First-principles data

| Formula | Symmetry | Method | Mean electron mass [electron masses] |
|---|---|---|---|
| lithium hexafluorostannate | P321 | HSE | 0.75 |